DFT results

r²SCAN+rVV10 gives STeV (space group C2/m, #12) a plasma frequency of 2.35 eV, a r.m.s. Fermi speed of 3.52 ×10⁵ m/s, a ρ_0 × λ of 40.4 ×10⁻¹⁶ Ω m², a lowest plasma frequency ω_p of 0.74 eV, a maximum plasma energy ħω_p of 3.65 eV and a ρλ along the most favorable axis of 20.7 ×10⁻¹⁶ Ω m². r²SCAN predicts that CuPdSr2 (space group P21/m, #11) has a plasma frequency of 3.77 eV, a r.m.s. Fermi speed of 5.78 ×10⁵ m/s, a ρ_0 × λ of 22.0 ×10⁻¹⁶ Ω m², a lowest plasma frequency ω_p of 2.90 eV, a maximum plasma energy ħω_p of 4.65 eV and a ρλ along the most favorable axis of 15.2 ×10⁻¹⁶ Ω m². r²SCAN gives La2Mg4NiPd (space group Amm2, #38) a plasma frequency of 3.10 eV, a r.m.s. Fermi speed of 3.78 ×10⁵ m/s, a ρ_0 × λ of 21.3 ×10⁻¹⁶ Ω m², a lowest plasma frequency ω_p of 2.10 eV, a maximum plasma energy ħω_p of 4.04 eV and a ρλ along the most favorable axis of 13.6 ×10⁻¹⁶ Ω m². r²SCAN predicts that Cu5Ga3La2 (space group Ibam, #72) has a plasma frequency of 3.37 eV, a r.m.s. Fermi speed of 3.35 ×10⁵ m/s, a ρ_0 × λ of 16.2 ×10⁻¹⁶ Ω m², a lowest plasma frequency ω_p of 3.20 eV, a maximum plasma energy ħω_p of 3.61 eV and a ρλ along the most favorable axis of 13.8 ×10⁻¹⁶ Ω m².